Calculated properties

With r²SCAN, we obtain for an O atom (bonded to 3 In and 1 Zn; 2.79 Å from the defect) at an O vacancy holding two H (charge +2; as one H on metal and a hydroxyl; the missing O was bonded to 3 In; nearest metals In at 2.0 Å, In at 2.3 Å, In at 2.7 Å, Zn at 2.8 Å and In at 3.5 Å) in a-In-Zn-O (cation ratio In:Zn = 5:1) (remark: such values missed their lab check; a learned potential made the glass) a ¹⁷O quadrupole coupling C_Q (eQV_zz/h) of 2.80 MHz and a ηQ of 0.84.

With LAK on r2SCAN geometries, we obtain for an O atom (bonded to 2 In and 1 Ga; 3.48 Å from the defect) at an O vacancy (charge 0; the missing O was bonded to 2 In and 1 Ga; nearest metals Ga at 1.5 Å, In at 1.7 Å, In at 2.5 Å, Ga at 2.8 Å and Zn at 3.1 Å) in amorphous multicomponent oxide with In, Ga and Zn cations in a mole ratio of 2:3:1 (remark: such values missed their lab check; a learned potential made the glass) a ¹⁷O quadrupole coupling C_Q (eQV_zz/h) of 3.58 MHz.

Calculations on an O atom (neighbours Ga at 1.89 Å (which has 4 O), Ga at 1.92 Å (3 O), Ga at 1.98 Å (5 O); 2.08 Å from the defect) at an O vacancy with one H 2.4 Å away (charge -1; as H on metal; the missing O was bonded to 3 Ga; the metals nearest to the vacant site are Ga at 1.4 Å, Zn at 2.0 Å, Ga at 2.3 Å, Zn at 3.0 Å and Ga at 3.2 Å) in amorphous multicomponent oxide with In, Ga and Zn cations in a mole ratio of 1:2:1 with r²SCAN (remark: such values missed their lab check; a learned potential made the glass; metals trap two of the electrons, and in HSE06 such forms are almost never as stable as charge +1) yield a ¹⁷O quadrupole coupling C_Q (eQV_zz/h) of 5.38 MHz and a ηQ of 0.52.

With HSE06 on r2SCAN geometries, we obtain for an O atom (bonded to 3 Ga at 1.90 to 1.96 Å) in amorphous Ga-Zn oxide (Ga:Zn = 5:1) (defect-free, quenched sample 3) (remark: such values missed their lab check; a learned potential made the glass) a ¹⁷O quadrupole coupling C_Q (eQV_zz/h) of -4.81 MHz.

With LAK on r2SCAN geometries, we obtain for an O atom (bonded to 1 In and 3 Zn; 3.79 Å from the defect) at interstitial H (charge -1; as a hydroxyl; nearest metals Zn at 2.3 Å, Zn at 2.5 Å, In at 2.6 Å, In at 2.6 Å and In at 2.8 Å) in a-In-Zn-O (cation ratio In:Zn = 1:2) (remark: such values missed their lab check; a learned potential made the glass; it may ionize in a larger cell; metals trap two of the electrons, and in HSE06 such forms are almost never as stable as charge +1; includes a lasting rearrangement of the glass) a ¹⁷O quadrupole coupling C_Q (eQV_zz/h) of -1.25 MHz.

Calculations on an O atom (bonded to 2 In and 1 Ga; to 2 In, 1 Ga and 1 Zn without the defect; 1.50 Å from the defect) at interstitial H (charge +1; as a hydroxyl; nearest metals Zn at 2.3 Å, Zn at 2.4 Å, Zn at 2.5 Å, Ga at 2.6 Å and In at 2.9 Å) in amorphous InGaZnO₄ cooled from the melt at 3 K/ps with r²SCAN (remark: such values missed their lab check; a learned potential made the glass; includes a lasting rearrangement of the glass) yield a ¹⁷O quadrupole coupling C_Q (eQV_zz/h) of -3.46 MHz and a ηQ of 0.64.

With HSE06 on r2SCAN geometries, we obtain for an O atom (bonded to 2 Ga and 1 Zn at 1.83 to 1.98 Å) in amorphous Ga-Zn oxide (Ga:Zn = 1:2) (defect-free, quenched sample 4) (remark: such values missed their lab check; a learned potential made the glass) a ¹⁷O quadrupole coupling C_Q (eQV_zz/h) of 5.98 MHz.

With HSE06 on r2SCAN geometries, we obtain for an O atom (bonded to 3 In and 1 Ga; 3.54 Å from the defect) at an O vacancy holding one H (charge +1; as H on metal; the missing O was bonded to 3 In and 1 Ga; nearest metals In at 2.1 Å, In at 2.3 Å, In at 2.3 Å, Ga at 2.4 Å and Ga at 3.7 Å) in amorphous multicomponent oxide with In, Ga and Zn cations in a mole ratio of 3:2:1 (remark: such values missed their lab check; a learned potential made the glass) a ¹⁷O quadrupole coupling C_Q (eQV_zz/h) of 4.83 MHz.

Calculations on an O atom (bonded to 3 In; 3.90 Å from the defect) at interstitial H (charge +1; as a hydroxyl; nearest metals Ga at 2.4 Å, Ga at 2.5 Å, In at 2.6 Å, Ga at 2.9 Å and In at 3.3 Å) in a-In-Ga-O (cation ratio In:Ga = 1:2) with r²SCAN (remark: such values missed their lab check; a learned potential made the glass; includes a lasting rearrangement of the glass) yield a ¹⁷O quadrupole coupling C_Q (eQV_zz/h) of 5.58 MHz and a ηQ of 0.71.

Calculations on an O atom (bonded to 3 In; 1.52 Å from the defect) at interstitial H (charge +1; as a hydroxyl; nearest metals In at 2.6 Å, In at 2.7 Å, In at 2.7 Å, In at 2.9 Å and In at 2.9 Å) in am-In₂O₃ with HSE06 on r2SCAN geometries (remark: such values missed their lab check; a learned potential made the glass) yield a ¹⁷O quadrupole coupling C_Q (eQV_zz/h) of 3.30 MHz.

With LAK on r2SCAN geometries, we obtain for an O atom (bonded to 2 In and 1 Zn; to 3 In and 1 Zn without the defect; 3.72 Å from the defect) at an O vacancy holding two H (charge 0; as two H on metals; the missing O was bonded to 2 In and 2 Zn; nearest metals Zn at 1.8 Å, In at 2.2 Å, In at 2.4 Å, Zn at 2.6 Å and Ga at 3.3 Å) in amorphous multicomponent oxide with In, Ga and Zn cations in a mole ratio of 1:1:2 (remark: such values missed their lab check; a learned potential made the glass) a ¹⁷O quadrupole coupling C_Q (eQV_zz/h) of 3.04 MHz.

Calculations on an O atom (bonded to 3 In; 3.51 Å from the defect) at an O vacancy (charge +2; the missing O was bonded to 3 In; nearest metals In at 1.8 Å, In at 2.1 Å, In at 2.5 Å, In at 3.3 Å and Ga at 3.3 Å) in a-In-Ga-O (cation ratio In:Ga = 2:1) with r²SCAN (remark: such values missed their lab check; a learned potential made the glass; includes a lasting rearrangement of the glass) yield a ¹⁷O quadrupole coupling C_Q (eQV_zz/h) of 5.87 MHz and a ηQ of 0.36.

With HSE06 on r2SCAN geometries, we obtain for an O atom (bonded to 3 Ga; 2.56 Å from the defect) at interstitial H (charge -1; as H on metal; nearest metals Zn at 1.6 Å, Ga at 1.8 Å, Ga at 2.9 Å, Zn at 3.1 Å and Zn at 3.2 Å) in amorphous Ga-Zn oxide (Ga:Zn = 2:1) (remark: such values missed their lab check; a learned potential made the glass; usually not the lowest form at this charge) a ¹⁷O quadrupole coupling C_Q (eQV_zz/h) of 5.99 MHz.

Calculations on an O atom (bonded to 3 In and 1 Zn; 3.13 Å from the defect) at an O vacancy with one H 3.6 Å away (charge -1; as H on metal; the missing O was bonded to 3 In and 1 Zn; the metals nearest to the vacant site are In at 1.7 Å, In at 2.0 Å, In at 2.3 Å, In at 3.5 Å and In at 3.9 Å) in amorphous multicomponent oxide with In, Ga and Zn cations in a mole ratio of 10:1:1 with r²SCAN (remark: such values missed their lab check; a learned potential made the glass; it may ionize in a larger cell; metals trap two of the electrons, and in HSE06 such forms are almost never as stable as charge +1; the sign means little, as η is near 1) yield a ¹⁷O quadrupole coupling C_Q (eQV_zz/h) of -2.30 MHz and a ηQ of 0.99.

Calculations on an O atom (bonded to 1 In, 1 Ga and 2 Zn at 1.86 to 2.25 Å) in amorphous multicomponent oxide with In, Ga and Zn cations in a mole ratio of 5:1:6 (pristine, quenched model 7) with r²SCAN (remark: such values missed their lab check; a learned potential made the glass; the sign means little, as η is near 1) yield a ¹⁷O quadrupole coupling C_Q (eQV_zz/h) of 3.77 MHz and a ηQ of 0.92.

With LAK on r2SCAN geometries, we obtain for an O atom (bonded to 1 In, 1 Ga and 2 Zn; 3.94 Å from the defect) at an O vacancy holding two H (charge +2; as one H on metal and a hydroxyl; the missing O was bonded to 2 In and 2 Zn; nearest metals In at 2.1 Å, In at 2.2 Å, Zn at 2.6 Å, Zn at 3.1 Å and Zn at 3.2 Å) in amorphous multicomponent oxide with In, Ga and Zn cations in a mole ratio of 2:1:3 (remark: such values missed their lab check; a learned potential made the glass) a ¹⁷O quadrupole coupling C_Q (eQV_zz/h) of 3.04 MHz.

Calculations on an O atom (bonded to 2 In and 2 Ga at 1.94 to 2.24 Å) in a-In-Ga-O (cation ratio In:Ga = 1:1) (pristine, quenched model 5) with r²SCAN (remark: such values missed their lab check; a learned potential made the glass) yield a ¹⁷O quadrupole coupling C_Q (eQV_zz/h) of 3.40 MHz and a ηQ of 0.51.

With r²SCAN, we obtain for an O atom (bonded to 1 In and 2 Ga at 1.85 to 2.08 Å) in amorphous multicomponent oxide with In, Ga and Zn cations in a mole ratio of 1:4:1 (pristine, quenched model 3) (remark: such values missed their lab check; a learned potential made the glass) a ¹⁷O quadrupole coupling C_Q (eQV_zz/h) of 4.16 MHz and a ηQ of 0.50.

With r²SCAN, we obtain for an O atom (bonded to 3 In at 2.07 to 2.14 Å) in a-In-Zn-O (cation ratio In:Zn = 1:1) (pristine, quenched model 6) (remark: such values missed their lab check; a learned potential made the glass) a ¹⁷O quadrupole coupling C_Q (eQV_zz/h) of 5.09 MHz and a ηQ of 0.18.

Calculations on an O atom (bonded to 4 In; 3.24 Å from the defect) at interstitial H (charge -1; as H on metal; nearest metals Zn at 1.7 Å, In at 1.9 Å, Zn at 2.8 Å, Zn at 3.0 Å and Zn at 3.4 Å) in a-In-Zn-O (cation ratio In:Zn = 2:1) with HSE06 on r2SCAN geometries (remark: such values missed their lab check; a learned potential made the glass; usually not the lowest form at this charge; includes a lasting rearrangement of the glass) yield a ¹⁷O quadrupole coupling C_Q (eQV_zz/h) of 2.14 MHz.

With r²SCAN, we obtain for an O atom (bonded to 1 Ga and 3 Zn; 2.81 Å from the defect) at an O vacancy with one H 2.9 Å away (charge -1; as H on metal; the missing O was bonded to 4 Zn; the metals nearest to the vacant site are Zn at 1.1 Å, Zn at 1.6 Å, Zn at 2.2 Å, Zn at 3.2 Å and Zn at 3.3 Å) in amorphous multicomponent oxide with In, Ga and Zn cations in a mole ratio of 1:1:4 (remark: such values missed their lab check; a learned potential made the glass; metals trap two of the electrons, and in HSE06 such forms are almost never as stable as charge +1; includes a lasting rearrangement of the glass) a ¹⁷O quadrupole coupling C_Q (eQV_zz/h) of -1.88 MHz and a ηQ of 0.79.

Calculations on an O atom (bonded to 1 Ga and 2 Zn; 3.93 Å from the defect) at an O vacancy (charge +2; the missing O was bonded to 2 Ga and 1 Zn; nearest metals Ga at 2.0 Å, Ga at 2.1 Å, Zn at 2.1 Å, Ga at 2.2 Å and Ga at 3.2 Å) in a-Ga-Zn-O (cation ratio Ga:Zn = 1:1) with LAK on r2SCAN geometries (remark: such values missed their lab check; a learned potential made the glass; includes a lasting rearrangement of the glass) yield a ¹⁷O quadrupole coupling C_Q (eQV_zz/h) of 5.17 MHz.

Calculations on an O atom (bonded to 3 Ga; 2.73 Å from the defect) at an O vacancy (charge +2; the missing O was bonded to 3 Ga; nearest metals Ga at 1.8 Å, Ga at 2.3 Å, Ga at 2.4 Å, Ga at 2.5 Å and In at 3.5 Å) in amorphous In-Ga oxide (In:Ga = 1:5) with HSE06 on r2SCAN geometries (remark: such values missed their lab check; a learned potential made the glass) yield a ¹⁷O quadrupole coupling C_Q (eQV_zz/h) of 6.36 MHz.

With LAK on r2SCAN geometries, we obtain for an O atom (bonded to 2 In and 1 Ga; 3.11 Å from the defect) (the lower in coupling of 2 such) at an O vacancy (charge +2; the missing O was bonded to 3 In; nearest metals In at 2.3 Å, In at 2.5 Å, In at 2.8 Å, In at 3.0 Å and In at 3.1 Å) in amorphous multicomponent oxide with In, Ga and Zn cations in a mole ratio of 4:1:1 (remark: such values missed their lab check; a learned potential made the glass) a ¹⁷O quadrupole coupling C_Q (eQV_zz/h) of 4.53 MHz.